First-principles data

Crystal, Space group, Method, N(EF) [per eV per atom]
Bi₄In₃Mg₂, "C2/m, no. 12", r2SCAN+rVV10, 0.32